First-principles data

formula & symmetry & method & result \\
\hline
SrCdHf$_2$N$_4$ & R-3m & DFT-HSE06 & calculated smallest direct gap 2.70 eV \\
Ca$_3$YAlGeTe$_2$O$_{14}$ & C2/m & DFT-HSE06 & calculated smallest direct gap 4.00 eV; D$_{calc}$ 5.11 g/cc; energy relative to the most stable decomposition products 51 meV/atom \\
Sr$_3$LuBi$_3$ & Pnma & DFT-HSE06 & calculated smallest direct gap 1.56 eV \\
PdHfO4 & Imma & DFT-HSE06 & calculated smallest direct gap 2.57 eV \\